First-principles data

Within PBEsol on r2SCAN+rVV10 geometries, a free-standing (010) film of 6 cation layers cut from polar orthorhombic (Pca21) Hf0.5Zr0.5O2 (polar axis c, Hf and Zr in alternate planes, 2×1 cell, bare, doped with 2 N for O and 1 O vacancy per 53 Å² cell, dopants in the middle layers) (remark: not checked against measurements; the doped film is only metastable; includes a rearrangement of a face) is found to have an energy of solution of nitrogen from NH₃, releasing H₂O of 2.484 eV per N and a doping-induced change in vacuum-level offset (absolute value) of 0.00 eV.
a suspended 6-cation-layer-thick TiO₂ membrane cut parallel to the (101) plane of anatase (I41/amd) (2×1 cell, bare, doped with 1 N for O and 1 F for O per 39 Å² cell, dopants in the middle layers) was studied in one-shot HSE06 on r2SCAN+rVV10 orbitals and geometries (remark: not checked against measurements), where its E_sol(N), HF and NH₃ consumed, H₂O released equals 1.429 eV per N.
Within r2SCAN+rVV10, an m-ZrO₂ (001) slab in vacuum (P21/c, 6 cation layers) (2×1 surface cell, unpassivated surfaces, 2 N_O and 1 V_O per 54 Å² supercell, dopants in the next-to-outermost cation layer) (remark: not checked against measurements; includes a move of the O vacancy to the surface) is found to have an energy of solution of nitrogen from NH₃, releasing H₂O of 2.943 eV per N and a doping-induced change in the vacuum level difference (dopant-side surface minus opposite surface) of -1.24 eV.